Calculated properties

1. α-cristobalite SiO2(101) with 4.9 single silanols per nm², C atom (in C4H12NO3Si; bonded to 3 H and N) of the adsorbed product of the step O-SiMe2(NMe2)* + O3 → O-SiMe2(NMeCH2-OOOH)* (earlier: SiMe2(NMe2)2 binds at O-H and loses NMe2 as HNMe2), coverage 0.61 per nm²: r2SCAN ΔSCF on r2SCAN+rVV10 geometries (remark: not checked against measurements; the product may have lower forms) change in C 1s binding energy from that of C bonded to one N and 3 H in bis(dimethylamino)dimethylsilane vapour 0.51 eV, C 1s core-level shift in the initial-state approximation, referenced to C bonded to 3 H and N in gaseous Me2Si(NMe2)2 1.16 eV, final-state contribution to the C 1s binding-energy shift relative to C bonded to 3 H and N in gas-phase SiMe2(NMe2)2 -0.65 eV
2. TiN(100) (clean surface), C atom (bonded to 2 H, N and C) of intact adsorbed BuNH2, coverage 0.86 × 10¹⁴ cm⁻²: PBEsol ΔSCF on r2SCAN+rVV10 geometries (remark: not checked against measurements; the hole is probably overscreened in this small cell) core-level C 1s binding-energy shift (relative to C bonded to 2 H, N and C in gaseous BuNH2, after adding the adsorbate-free surface's work function) -1.11 eV
3. bare Ru(0001), C atom (in C3H9Si; bonded to 3 H and Si) of reacted SiHMe3 (split into C3H9Si (on Ru) and H (on Ru)), coverage 0.99 per nm²: PBEsol ΔSCF on r2SCAN+rVV10 geometries (remark: not checked against measurements; other products may be lower) core-level C 1s binding-energy shift (relative to C bonded to 3 H and Si in gaseous SiHMe3, after adding the adsorbate-free surface's work function) -1.21 eV
4. hydroxyl-covered monoclinic HfO₂(1̄11) with OH densities of 2.3 nm⁻² (terminal) and 2.3 nm⁻² (bridging), C atom (in C5H9O2; bonded to 4 C) of reacted tBuCOOH (split into C5H9O2 (on Hf) and H (on O)), coverage 0.76 × 10¹⁴ cm⁻²: r2SCAN ΔSCF on r2SCAN+rVV10 geometries (remark: not checked against measurements; other products may be lower) core-level C 1s binding-energy shift (relative to C bonded to 4 C in gaseous tBuCOOH) -0.69 eV, initial-state part of the C 1s shift (relative to C bonded to 4 C in gaseous tBuCOOH) 0.33 eV, final-state (screening) part of the C 1s shift (relative to C bonded to 4 C in gaseous tBuCOOH) -1.02 eV
5. model 4 of SiO₂ on polar 4H-SiC surfaces, C atom (bonded to 1 C at 1.65 Å and 3 Si at 1.89 to 1.94 Å; 1.1 Å from the defect's centre; 1.3 Å into the 4H-SiC from the interface at the Si face (0001) of 4H-SiC) at a regular C-C bond with added H (charge +1; 0.2 Å into the 4H-SiC from the interface at the Si face (0001) of 4H-SiC) in a stack: PBEsol ΔSCF on HSE06 geometries (remark: atoms' shifts narrowly missed their lab check; one small model of the interface; the passivant doesn't stay bonded at the defect) C 1s XPS chemical shift from the mean binding energy in the defect-free 4H-SiC interior 1.30 eV, initial-state contribution to the C 1s core-level shift relative to the mean line position inside defect-free 4H-SiC 1.23 eV, final-state shift ΔE_final(C 1s) vs. the mean line inside defect-free 4H-SiC 0.07 eV
6. bare alpha-Al₂O₃ (0001), C atom (bonded to 3 H and N; one of 4 alike) of intact adsorbed Hf(NEtMe)4, coverage 0.73 × 10¹⁴ cm⁻²: PBEsol ΔSCF on r2SCAN+rVV10 geometries (remark: not checked against measurements) carbon 1s core-level shift (CLS) from the C site with 3 H and one N as nearest neighbours in an isolated Hf(NEtMe)4 molecule -0.38 eV
7. bare Mo(110), C atom (bonded to 3 H and C; C-C 1.52 Å) of intact adsorbed ZnEt2, coverage 0.89 per nm²: RPBE ΔSCF on r2SCAN+rVV10 geometries (remark: not checked against measurements; at best metastable, as a reacted form is lower) ΔBE (C 1s, adsorbate-free surface WF added) vs. C bonded to 3 H and C in DEZn gas -1.38 eV
8. NH₂/NH-terminated β-Si₃N₄(0001) with 6.0 NH₂ nm⁻² and 6.0 NH nm⁻², C atom (in C2F3O2, which has no bond to the surface; bonded to 3 F and C) of reacted CF3COOH (split into C2F3O2 (with no bond to the surface) and H (on N)), coverage 0.67 × 10¹⁴ cm⁻²: PBEsol ΔSCF on r2SCAN+rVV10 geometries (remark: not checked against measurements; other products may be lower) C 1s binding energy shift relative to C bonded to 3 F and C in gas-phase CF₃COOH -3.11 eV
9. hydrogen-passivated Si(100)-2×1 surface with a single H on every dimer atom, C atom (in C3H9Si; bonded to 3 H and Si; one of 3 alike) of the adsorbed product of the step Si-H* + SiMe3(NMe2) → Si-SiMe3* + HNMe2, coverage 0.85 × 10¹⁴ cm⁻²: PBEsol ΔSCF on r2SCAN+rVV10 geometries (remark: not checked against measurements; the product may have lower forms) ΔEB(C 1s) relative to C bound to one Si and 3 H in gaseous (CH3)3SiN(CH3)2 -1.08 eV
10. 4H-SiC (space group P63mc), interstitial H next to interstitial O, 4H polytype, charge +1, on the C site with 4 Si at 1.88 to 1.90 Å, atom: C with 1 H at 1.09 Å, 1 O at 1.42 Å and 2 Si at 1.83 to 1.84 Å, 1.1 Å from the defect: HSE06 ΔSCF on r2SCAN geometries (remark: such values missed their lab check; it made C-H's shift too negative) C 1s BE shift referenced to the same crystallographic site in the pristine host 2.39 eV, ΔEB(C 1s) relative to the perfect-crystal C site average 2.36 eV
11. pristine am-InGaZnO₄ surface, C atom (in C2H5O; bonded to 3 H and C) of reacted Si(OEt)4 (split into C6H15O3Si (on O and Zn) and C2H5O (on Zn)), coverage 0.86 × 10¹⁴ cm⁻²: r2SCAN ΔSCF on r2SCAN+rVV10 geometries (remark: not checked against measurements; one small patch, and a learned potential made the glass; other products may be lower) core-level C 1s binding-energy shift (relative to C bonded to 3 H and C in gaseous Si(OEt)4) -0.25 eV, initial-state part of the C 1s shift (relative to C bonded to 3 H and C in gaseous Si(OEt)4) 0.86 eV, final-state (screening) part of the C 1s shift (relative to C bonded to 3 H and C in gaseous Si(OEt)4) -1.11 eV
12. clean W(110), C atom (bonded to 2 H, C and Ru, and to 2 W of the surface) of intact adsorbed (2,4-dimethylpentadienyl)(ethylcyclopentadienyl)ruthenium, coverage 0.88 × 10¹⁴ cm⁻²: r2SCAN ΔSCF on r2SCAN+rVV10 geometries (remark: not checked against measurements; partly dissociated, with a bond stretched by over 18%) core-level C 1s binding-energy shift (relative to C bonded to 2 H, C and Ru in gaseous Ru(EtCp)(dmpd), after adding the adsorbate-free surface's work function) 0.51 eV, initial-state part of the C 1s shift (relative to C bonded to 2 H, C and Ru in gaseous Ru(EtCp)(dmpd), after adding the adsorbate-free surface's work function) 3.13 eV, final-state (screening) part of the C 1s shift (relative to C bonded to 2 H, C and Ru in gaseous Ru(EtCp)(dmpd), after adding the adsorbate-free surface's work function) -2.62 eV